Computed values

| formula | space group | theory | remark | energy of the lowest plasmon for the best-conducting or the mean polarisation [eV] |
|---|---|---|---|---|
| MgCu4Sn-type Ni4MgY | - | r²SCAN, for the best-conducting or the mean polarisation | above a zero of ε1 at 0.42 eV that is too damped to count | 8.68 |
| niobium nitride (NbN) | Fm-3m | r²SCAN, for the best-conducting or the mean polarisation | above a zero of ε1 at 3.73 eV that is too damped to count | 16.24 |
| RuZr3O | Cmcm | r²SCAN, for the best-conducting or the mean polarisation | above a zero of ε1 at 0.40 eV that is too damped to count | 9.96 |
| Sn3Cu3Zr3H2 | P-62m | r²SCAN, for the best-conducting or the mean polarisation | above a zero of ε1 at 0.51 eV that is too damped to count | 15.80 |